Calculated properties

* Σ5 (310)[001] symmetric tilt grain boundary in fluorite CoSi2 with Mn at the Co site, 1.12 solute atoms per nm²: LDA + Landauer transport (remark: the same calculation in r2SCAN missed its lab check on pure metals' clean boundaries; a lower structure may exist; what a magnetic solute adds depends strongly on the functional; may not be converged) spin-resolved specific resistance (spin up) 4.52 fΩ m², specific resistance, ↓ spin channel only 4.89 fΩ m²
* Mn replacing Si at the (101) twin boundary of C54-type TiSi2, 1.24 solute atoms per nm², with a the shortest axis and c the longest: r2SCAN + Landauer transport (remark: this method missed its lab check on pure metals' clean boundaries; what a magnetic solute adds depends strongly on the functional; may not be converged) spin-resolved specific resistance (spin up) 2.24 fΩ m², specific resistance, ↓ spin channel only 2.64 fΩ m²